Compound	Space group	System	Theory	Remark	Binding energy Eb between the vacancy and the N interstitial (zero-point vibrations omitted, positive if binding is favourable) [eV]	Energy released when the vacancy captures an interstitial N atom (positive if exothermic, with r²SCAN zero-point correction) [eV]
IrO₂	P4₂/mnm	N bound to the Ir vacancy, N next to 1 O, host O displaced off the lattice sites	r²SCAN+rVV10 on rescaled r²SCAN geometries	not checked against measurements	2.76	2.74